DFT results

1. amorphous SiO₂ terminated with free OH groups at 1.4 per nm², etch step (*O)3Si(OH) + HF(g) → (*O)3SiF + H2O(g) (HF replacing OH), Si site with initial Si-O bond lengths of 1.62, 1.64, 1.64 and 1.66 Å, cleavage of the 1.62 Å bond, 1.45 nm² surface cell: rev-vdW-DF2//r²SCAN+rVV10 (remark: r2SCAN+rVV10 missed its lab check on barriers; one patch of a glass that a learned potential made; one site of one small amorphous model; other bonds change too; the surface is metastable, as it has a lower form) activation barrier (from the adsorbed state) 1.15 eV